{"formula": "Mg₄ZnCd₅Se₈Te₂", "sg": "Cm", "xc": "HSE", "remark": "doubtful: it includes the strain energy of another functional's geometry", "energy of mixing ΔE_mix (reference states: Mg₂Zn₃Se₄Te and Mg₂Cd₃Se₄Te, both in space group R3m) [meV per atom]": 2.182}